First-principles data

* inverse trirutile Cr$_{2}$O$_{6}$W (space group P4$_{2}$/mnm), (110) surface plane, top layer O (out of 3 O), then 2 O (out of 3 O) and Cr$_{4}$W$_{2}$O$_{6}$: r²SCAN+U surface energy γ 1.29 J/m2
* Al$_{3}$Co$_{2}$Fe$_{3}$ (space group R3m), (11$\bar{2}$0) surface plane, top layer Al3Co2Fe3, then Al3Co2Fe3: r²SCAN surface energy γ 2.15 J/m2
* Ce$_{3}$Rh$_{4}$Si$_{4}$ (space group Immm), (107) surface plane, top layer Rh, then Rh and Si: r²SCAN surface energy γ 1.35 J/m2
* CNSc$_{4}$ (space group P2/m), (100) surface plane, top layer 2 Sc, then CN: r²SCAN surface energy γ 1.17 J/m2
* Sr2CuFeO3S (space group P4/nmm), (001) surface, ending in half a plane of Cu over S: r²SCAN surface energy γ 0.92 J/m2
* FeMnO$_{6}$Si$_{2}$ (space group C2/c), (010) surface plane, top layer a half layer of Fe, then 2 O: r²SCAN+U surface energy γ 0.88 J/m2
* MnCu4Sn (space group F-43m), (110) surface, ending in half a plane of Cu over MnCu2Sn: r²SCAN surface energy γ 1.41 J/m2
* CaHfPt2 (space group P4/mmm), (001) surface, ending in half a plane of Ca over Pt: r²SCAN surface energy γ 1.06 J/m2
* Mg2Pd4Ga3 (space group C2/m), (20-3) surface, ending in Ga over Pd: r²SCAN surface energy γ 0.95 J/m2
* K$_{4}$S$_{14}$Ti$_{3}$ (space group C2/c), (10$\bar{1}$) surface plane, top layer S, then K: r²SCAN surface energy γ 0.19 J/m2
* Au$_{3}$Zr (space group Pmmn), (021) surface plane, top layer Au3Zr, then Au3Zr: r²SCAN surface energy γ 1.16 J/m2
* Pt$_{2}$RhSb (space group P4/mmm), (101) surface plane, top layer a half layer of PtSb, then PtRh: r²SCAN surface energy γ 1.15 J/m2
* ZnAu2F8 (space group P21/c), (011) surface, ending in F over F, Au, F and F: r²SCAN surface energy γ 0.27 J/m2
* Ba$_{5}$SSe$_{4}$ (space group Immm), (010) surface plane, top layer Ba5SSe4, then Ba5SSe4: r²SCAN+rVV10 surface energy γ 0.44 J/m2
* nickel ultraphosphate (NiP$_{4}$O$_{11}$) (space group P2$_{1}$/c), (100) surface plane, top layer O, then P: r²SCAN+U surface energy γ 0.31 J/m2
* corundum-type Mg4Ta2O9 (space group P-3c1), (10-11) surface, ending in O (out of 3 O) over Mg (out of Mg2Ta), O (out of 3 O), 2 O (out of 3 O), MgTa (out of Mg2Ta), 2 O (out of 3 O) and Mg2Ta: r²SCAN surface energy γ 1.38 J/m2
* B1 zirconium(IV) carbide, (110) surface plane, top layer a half layer of ZrC, then ZrC: r²SCAN surface energy γ 2.59 J/m2; vs experimental value: ZrC (Fm-3m): mean surface energy 0.9 J/m²
* C18H30CdN4O6S2 (space group P-1), (001) surface, ending in H over 2 H, OH, H and C2H2: r²SCAN+rVV10 surface energy γ 0.12 J/m2
* F$_{10}$RbSm$_{3}$ (space group Fm$\bar{3}$m), (100) surface plane, top layer Sm, then a half layer of Rb and 4 F: r²SCAN surface energy γ 0.70 J/m2
* La2NbO5 (space group I4/m), (321) surface, ending in O over O and LaNbO: r²SCAN surface energy γ 0.74 J/m2
* GeTa$_{2}$ (space group Pnma), (100) surface plane, top layer a half layer of Ge, then Ta: r²SCAN surface energy γ 2.57 J/m2
* Er3CoSi3 (space group C2/m), (010) surface, ending in Er3CoSi3 over Er3CoSi3: r²SCAN surface energy γ 1.81 J/m2
* PdSe2O5 (space group C2/c), (100) surface, ending in Se over 2 O: r²SCAN+rVV10 surface energy γ 0.22 J/m2
* Ba2NbWN5 (space group Cmc21), (100) surface, ending in Ba2NbWN5 over Ba2NbWN5: r²SCAN surface energy γ 1.03 J/m2
* BLiS$_{3}$Sr (space group Pnma), (001) surface plane, top layer 3 S, then SrB: r²SCAN surface energy γ 0.34 J/m2
* AgBiF4 (space group I41/amd), (110) surface, ending in 2 F over AgBi: r²SCAN surface energy γ 0.45 J/m2
* PbSb2O6-type calcium metaantimonate, (10$\bar{1}$0) surface plane, top layer a half layer of CaO$_{2}$, then Sb: r²SCAN surface energy γ 1.49 J/m2
* BaCrF$_{6}$ (space group C2/m), (11$\bar{1}$) surface plane, top layer 2 F, then BaCrF$_{2}$: r²SCAN+U surface energy γ 0.26 J/m2
* PRhZr (space group Pnma), (100) surface plane, top layer Zr, then Rh: r²SCAN surface energy γ 2.40 J/m2
* NaCl-type calcium monoselenide, (110) surface plane, top layer a half layer of CaSe, then CaSe: r²SCAN+rVV10 surface energy γ 0.84 J/m2
* BaMn$_{2}$O$_{9}$P$_{2}$ (space group C2), (10$\bar{1}$) surface plane, top layer O, then O and O: r²SCAN+U surface energy γ 0.47 J/m2
* wurtzite gallium(III) antimonide, (21$\bar{3}$0) surface plane, top layer GaSb, then GaSb: r²SCAN+rVV10 surface energy γ 0.62 J/m2